K₂O (space group Pnma, No. 62) was studied in hybrid DFT (HSE06), where its computed band-gap energy equals 3.8 eV.
K2TiSi4O11 (space group I4) was studied in at 0 K, r2SCAN, where its largest clamped electro-optic coefficient equals 5.28 pm/V, its clamped (n³r)_max equals 23.5 pm/V and its maximum clamped n³r/ε (ε along the applied field) equals 3.96 pm/V.
Bi₃Zr₅As (space group P6₃/mcm, No. 193) was studied in a learned potential, Reuss's bound at 300 K, on a structure that the potential relaxed and DFT didn't, where its KR (300 K, MLIP) equals 101.9 GPa.
Au₂Ba₂Te (space group R-3m, No. 166) was studied in r2SCAN+rVV10, where its formation enthalpy equals -1.3 eV/atom.
Within hybrid DFT (HSE06), WSCl₄ (space group P-1, No. 2) is found to have a computed Eg (direct) of 2.75 eV.
NbSc₂C₂ (space group P3m1, No. 156) was studied in r2SCAN+rVV10, where its ρ equals 4.72 g cm⁻³, its cohesive energy (E_coh) equals 6.82 eV/atom and its DOS at the Fermi level equals 0.35 per eV per atom.
tetragonal BiOBr (space group P4/nmm) was studied in r2SCAN+rVV10 (remark: without LO-TO splitting), where its maximum zone-center phonon frequency (no LO-TO splitting) equals 472 cm⁻¹.
Within DFT (PBEsol), InRh₆Ca₄P₆ (space group Im-3m, No. 229) is found to have a net magnetic moment μ of 0.0 μ_B/atom.
Within hybrid DFT (HSE06), LaB₂N₃ (space group P6₃/mcm, No. 193) is found to have a computed Eg (direct) of 2.58 eV.
SnICl (space group Pnma, No. 62) was studied in a calculation of effective masses (r2SCAN on HSE06+D3's structure, without spin-orbit coupling), where its ⟨mh*⟩ equals 0.78 m0, its electron density-of-states effective mass equals 1.41 m0, its minimum directional electron effective mass equals 0.26 m0, its m*e along the heaviest axis equals 2.24 m0, its energy of the next band above the CBM at the same k-point, relative to the CBM equals 0.04 eV and its hole DOS mass equals 1.41 m0.
HfTiNCl2 (space group P3m1) was studied in r2SCAN+rVV10, where its smallest eigenvalue of the plasma frequency tensor equals 0.45 eV, its solar absorptivity of a planar surface equals 54 %, its Q_LSP (−ε′/ε″) at 633 nm equals 0.00, its R at 633 nm equals 41 % and its 633 nm reflectivity contrast between light polarizations equals 11 points.
ZnNaRbTe₂ (space group C2/m, No. 12) was studied in DD-r2SCANH with spin-orbit coupling, where its lowest direct band-to-band transition energy minus band gap in DD-r2SCANH equals 0.00 eV.
Ag₂BaGeS₄ (space group I-42m, No. 121) was studied in r2SCAN, averaged at 300 K, where its ⟨mh*⟩ equals 0.59 m0.
Within hybrid DFT (HSE06), NaInO2 (space group P63/mmc) is found to have a computed band-gap energy of 3.5 eV. Experimentally, NaInO2 (layered structure) has a band gap of 3.9 eV.
Pb₂K₂Te₃ (space group R3, No. 146) was studied in DFT (r2SCAN), where its ρ equals 5.35 g cm⁻³ and its cohesive energy (E_coh) equals 2.83 eV/atom.
Cu₂CaSi (space group P6₃/mmc, No. 194) was studied in DFT (PBEsol), where its formation enthalpy equals -0.3 eV/atom.
Within DFT (r2SCAN), LuNiC2 (space group Amm2) is found to have a modulus of rigidity of 109.4 GPa and a Young modulus of 272 GPa.
Within DFT (r2SCAN), ZrBa₃O₅ (space group Pmm2, No. 25) is found to have a decomposition energy ΔEd (compound minus competing phases) of 15 meV/atom.
Within r2SCAN+rVV10, TlICl (space group R-3m, No. 166) is found to have a net magnetic moment μ of 0.0 μ_B/atom.
Within DFT (r2SCAN), clinopyroxene InNaGe₂O₆ is found to have a formation enthalpy of -1.9 eV/atom.
Within DFT (r2SCAN), La3Lu4Pd2Ag3 (space group P4/mmm) is found to have a formation enthalpy of -0.4 eV/atom.
Within DFT (r2SCAN), PdNa₂H₄ (space group I4/mmm, No. 139) is found to have a ρ of 3.39 g cm⁻³, a decomposition energy ΔEd (compound minus competing phases) of 35 meV/atom, a cohesive energy (E_coh) of 2.51 eV/atom and a DOS at the Fermi level of 0.12 per eV per atom.
Within an independent-particle absorption spectrum (r2SCAN, shifted to HSE06's gap), tetragonal AuCsCl₃ perovskite (gap: HSE06, wavelength: 589, thickness: 30) (remark: on HSE06's gap) is found to have an α(589 nm) of 42.97 per μm, a theoretical maximum solar cell efficiency for a film 30 nm thick of 24.5 %, a n at 589 nm of 2.55 and a Δn(589 nm) of 0.947.
Within r2SCAN+rVV10, LuTe₃ (space group Cmcm, No. 63) is found to have a spectral bandwidth of optical hyperbolicity of 2.01 eV, a C* of 30, a CIE L* of 76, an a* of 9, a b* color value (+ yellow, − blue) of 28 and a smallest eigenvalue of the plasma frequency tensor of 0.64 eV.